First-principles data

## hexagonal gallium nitride, Ga vacancy, charge -1, spin 1, about Cs symmetry
HSE06 results
net spin on all the Ga atoms: -0.03 electrons
net spin on all the N atoms: 2.03 electrons

## monoclinic IGZO (space group P2/m), Pt atom occupying a Ga lattice site, Ga and Zn ordered in rows, charge +2, spin 1/2, about C1 symmetry
r2SCAN on HSE06 geometries results
net spin on all the Ga atoms: 0.02 electrons
net spin on all the In atoms: 0.00 electrons
net spin on all the O atoms: 0.54 electrons
net spin on all the Pt atoms: 0.41 electrons
net spin on all the Zn atoms: 0.03 electrons

## β-Ga2O3 (space group C2/m), interstitial O next to interstitial O, charge +1, spin 1/2, about C1 symmetry
DD-PBE0 on HSE06 geometries results
remark: this charge is never the stable one
net spin on all the Ga atoms: -0.01 electrons
net spin on all the O atoms: 1.01 electrons